Task: estimate the transition-state theory on optB88-vdW//r2SCAN+rVV10 result for RuO4 adsorbed on a full inhibitor layer of CF3COOH (bound by CF3COOH + OH* → C2O2F3* + H2O; 3.4 per nm²), less one molecule per cell, on amorphous SiO₂ surface bearing 4.1 OH groups per nm² (cell footprint 1.45 nm², gas pressure set to 10 Pa) (remark: not checked against measurements; one patch of a glass that a learned potential made; the slab has a lower form; with estimated vibrations).
Answer: log10 of the equilibrium fractional coverage by the intact molecule, ignoring reactions (250 °C) -7.2

Task: estimate the transition-state theory on rev-vdW-DF2//r2SCAN+rVV10 result for aniline adsorbed on 0.25 ML O(hcp)/Ru(0001) in the (2×2) phase (cell footprint 1.01 nm², gas pressure set to 10 Pa) (remark: not checked against measurements).
Answer: log10 of the equilibrium fractional coverage by the intact molecule, ignoring reactions (250 °C) -0.2

Task: estimate the transition-state theory on optB88-vdW//r2SCAN+rVV10 result for (cyclopentadienyl)trimethoxohafnium adsorbed on a full inhibitor layer of aniline (bound by aniline → C6H6N* + ½ H2; 2.0 per nm²), less one molecule per cell, on bare W(110) slab (cell footprint 1.48 nm², gas pressure set to 10 Pa) (remark: not checked against measurements; with estimated vibrations).
Answer: log10 of the equilibrium fractional coverage by the intact molecule, ignoring reactions (250 °C) 0.0

Task: estimate the transition-state theory on r2SCAN+rVV10 result for (cyclopentadienyl)tris(dimethylamido)hafnium adsorbed on a full inhibitor layer of pivalic acid (bound by tBuCOOH + NH2* → C5H9O2* + NH3; 3.4 per nm²), less one molecule per cell, on amorphous Si3N4 with 4.3 NH2 and 4.3 NH per nm² (1.16 nm² cell, gas at 10 Pa) (remark: not checked against measurements; one patch of a glass that a learned potential made; the slab has a lower form; with estimated vibrations).
Answer: log10 of the equilibrium fractional coverage by the intact molecule, ignoring reactions (250 °C) -8.2

Q: What does transition-state theory on r2SCAN+rVV10 give for bis(ethylcyclopentadienyl)ruthenium adsorbed on clean, unfunctionalized surface of amorphous Al₂O₃ (cell footprint 1.11 nm², gas pressure set to 10 Pa) (remark: includes a rearrangement of the surface; one patch of a glass that a learned potential made)?
A: The log10 of the equilibrium fractional coverage by the intact molecule, ignoring reactions (250 °C) is -0.2.

Q: What does transition-state theory on optB88-vdW//r2SCAN+rVV10 give for Mo(CO)6 adsorbed on a full inhibitor layer of (dimethylamino)trimethylsilane (bound by SiMe3(NMe2) → SiC5H14N* + ½ H2; 2.0 per nm²) on bare Mo(110) slab (cell footprint 1.54 nm², gas pressure set to 10 Pa) (remark: not checked against measurements; it binds more strongly between the inhibitors; its electronic state is in doubt; with estimated vibrations)?
A: The log10 of the equilibrium fractional coverage by the intact molecule, ignoring reactions (250 °C) is -9.2.

Q: What does transition-state theory on r2SCAN+rVV10 give for bis(ethylcyclopentadienyl)ruthenium adsorbed on a full inhibitor layer of acetylacetone (enol) (bound by Hacac → C5H7O2* + ½ H2; 2.7 per nm²) on bare Cu(111) slab (cell footprint 1.48 nm², gas pressure set to 10 Pa) (remark: not checked against measurements; with estimated vibrations)?
A: The log10 of the equilibrium fractional coverage by the intact molecule, ignoring reactions (250 °C) is -8.4.